Simulation summary

| formula | space group | system | method | remark | result |
|---|---|---|---|---|---|
| Mn₂Ta₂O₇ | C2/m | tantalum-site vanadium, 1/6 substitution | r2SCAN+rVV10 | not the ground state | computed widest gap near the Fermi level 0.917 eV; computed gap between filled and empty levels 0.917 eV |
| NiCu₂Zn₃ | P-3m1 | neutral antisite nickel on the zinc sublattice (next to 5 Cu and 3 Ni), vs. pure elements, 36 atoms/cell | DFT-HSE06 | doubtful: it includes the strain energy of another functional's geometry | formation energy 0.67 eV |
| Mg3Te2Se | Immm | - | DFT-HSE06 | - | density 4.660 g/cm³; mean distance to the nearest neighbour 2.828 Å; mean distance from Se to its 6 nearest neighbours 2.802 Å; mean distance from Te to its 6 nearest neighbours 2.941 Å |
| SrLaZn₂Si₂ (11-20) | P-3m1 | d_slab = 6.3 Å | WC | - | density of states within about 0.2 eV of the Fermi level 0.612 states/eV per atom |
| Ag2CdI4 | I-42m | (101) surface, 11.3 Å film | DFT-HSE06 | - | surface energy 0.07 J/m² |
| BaCoAuP (100) | P4/nmm | d_slab = 5.7 Å | DFT-r2SCAN | - | net magnetic moment 0.06 μB per atom |
| Ni₃Au₂CuSn₆ (10-10) | P-31m | d_slab = 6.1 Å | r2SCAN+rVV10 | - | surface energy 1.24 J/m² |
| C54 TiSi₂ | - | - | LDA (VWN) | - | density of states within about 0.4 eV of the Fermi level 0.369 states/eV per atom |
| Y₅Ru₄Ga (110) | P4/mmm | d_slab = 9.6 Å | DFT-r2SCAN | - | work function 3.57 eV |
| FeGa₄Al | I4/mcm | - | DFT-PBEsol | - | net magnetic moment 0.11 μB per atom |
| Ag₄SiO₄ (001) | P4₂/n | d_slab = 4.6 Å | HSE12s | - | electron affinity 4.98 eV |
| ordered In₀.₁₂₅Al₀.₈₇₅N | Pm | nitrogen-site carbon (site 2 of 8), 1/16 substitution | DFT-r2SCAN | - | computed widest gap near the Fermi level 2.302 eV; computed gap between filled and empty levels 0.000 eV |
| Mg₁₄ZnSi | P-6m2 | - | DFT-r2SCAN | - | density of states within about 0.4 eV of the Fermi level 0.375 states/eV per atom |
| YScCu | - | (110)-cut slab, ~12 Å thick, indexed on the ordered crystal's axes, outermost Cu replaced by Zn | DFT-PBEsol | - | work function 3.34 eV |
| WPt₁₂ (001) | Im-3 | d_slab = 7.4 Å | BLYP | doubtful: it includes the strain energy of another functional's geometry | surface energy 1.18 J/m² |
| Sr2CuO2ClBr | I4mm | - | DFT-r2SCAN | - | lattice constant a 3.960 Å; lattice constant c 16.89 Å |